Calculated properties

formula  symmetry  case  functional  remark  surface energy [J m⁻²]
Sr2PdAg  P4/mmm  (110) surface, 5.3 Å film  r2SCAN meta-GGA  -  0.51
(110) Sn3Te surface  P4/mmm  d_slab = 12.3 Å  PET-OMat-S (machine-learned potential)  -  0.18
(110) AlV3 surface  P4/mmm  d_slab = 6.5 Å  GGA-PBEsol  -  2.55
(100) CaGa2PdPt surface  P4/nmm  d_slab = 6.1 Å  DFT-LDA  doubtful: it includes the strain energy of another functional's geometry  1.34
trinickel carbide (Ni3C)  P6322  (11-20) surface, d_slab = 4.5 Å  HSE06 hybrid DFT  doubtful: it includes the strain energy of another functional's geometry  2.34
(101) Ca5GaZn4 surface  P4/mmm  d_slab = 7.1 Å  r2SCAN meta-GGA  -  0.92
Cu3SbTe4  Pmn21  (010) surface, 14.6 Å film  r2SCAN meta-GGA  -  0.26
strontium nickelate (SrNiO3)  P63mc  (10-10) surface, d_slab = 13.9 Å  r2SCAN+rVV10  -  0.90